At the DFT-PBEsol level, BaCdAsF [P4/nmm, No. 129] (ε_[001] = +1.5%, uniaxial) (remark: doubtful) shows a static k value of 19. According to DFT-PBEsol, AgLiWO₄ [I4̄, No. 82] has a static k value of 6. According to DFT (LDA), Sr₂Se₃ [P1̄, No. 2] (remark: doubtful) has a static k value of 22. According to DFT-PBEsol, Li₄NCl [R3̄m, No. 166] (-1.5% equibiaxial strain in (101̄0)) has a static k value of 9. At the DFT-PBEsol level, MgCuAlTe₃ [Cm, No. 8] (remark: doubtful) shows a static k value of 10. According to DFT-PBEsol, ordered In₀.₅Al₀.₅P [P4̄m2, No. 115] (ε_[001] = +2%, uniaxial) has a static k value of 12. According to DFT-r2SCAN, YTa₇O₁₉ (yttrium heptatantalate) [P6̄c2, No. 188] (+1.5% biaxial strain parallel to (0001), zero out-of-plane strain) has a static k value of 48. According to DFT-PBEsol, CdBe₂S₂Se [R3m, No. 160] (remark: doubtful) has a static k value of 9. According to DFT-PBEsol, MgZn3Se2Te2 [Pmm2] (remark: doubtful) has a static k value of 10. At the DFT-PBEsol level, MgSbTe₂Cl [C2/m, No. 12] (remark: doubtful) shows a static k value of 25. At the DFT-PBEsol level, InAlO3 [R3c] (-0.5% biaxial strain in the (0001) plane) shows a static k value of 13. When SiO2 (amorphous) is measured, the static permittivity is 3.78 (298 K). According to DFT-PBEsol, beta-quartz silica has a static k value of 5. At the DFT-PBEsol level, RbBrCl₂ [R3̄m, No. 166] shows a static k value of 10. According to DFT-r2SCAN, Cs₂U₂O₇ (cesium diuranate) [C2/m, No. 12] has a static k value of 13. At the DFT-PBEsol level, Zn₃SSeTe [Imm2, No. 44] (remark: doubtful) shows a static k value of 11. At the DFT-PBEsol level, Na₂MgGeS₄ [I4̄2m, No. 121] shows a static k value of 12.